DFT-r2SCAN predicts that a boron self-interstitial (B_i) in AlB2-type zirconium diboride (remark: with the framework broken) has a binding energy of one added B atom of -5.37 eV. DFT-r2SCAN predicts that boron at an interstitial site (B_i) in orthorhombic Hf3GaC (hafnium gallium carbide) (Cmcm) has a binding energy of one added B atom of -0.76 eV, a volume that one added B atom takes up of 8.6 Å³ and a change of the cell's net moment with one B atom added of 0.00 μB.